Computed values

According to harmonic transition-state theory on optB88-vdW//rev-vdW-DF2, the reaction CH2CHCCH* → CH2CHCC* + H* on Ru(10-15) (remark: the same calculation in rev-vdW-DF2 missed its lab check on barriers) has a log10 of the forward rate constant in s⁻¹ (200 °C) of 11.0, a log10 of the forward rate constant in s⁻¹ (300 °C) of 11.4, a log10 of the forward rate constant in s⁻¹ (400 °C) of 11.7, a log10 of the backward rate constant in s⁻¹ (300 °C, per site at unit coverages) of 6.7 and a log10 of the reaction probability per collision from the gas (300 °C) of 0.0.

At the harmonic transition-state theory on RPBE//rev-vdW-DF2 level, MoO2F(a) → MoO2(a) + F(a) on the Mo(110) surface with a preadsorbed oxygen density of 10.7 atoms/nm² (1.12 nm² cell) (remark: the layer rearranges into a higher form than its reference, and a lower one may exist; the layer has a lower arrangement that the search missed; the barrier may be too high, as the path starts above the reactants' lowest state; the surface itself rearranges) shows a log10 of the forward rate constant in s⁻¹ (200 °C) of -15.1, a log10 of the forward rate constant in s⁻¹ (300 °C) of -10.3, a log10 of the forward rate constant in s⁻¹ (400 °C) of -7.0 and a log10 of the backward rate constant in s⁻¹ (300 °C, per site at unit coverages) of -1.7.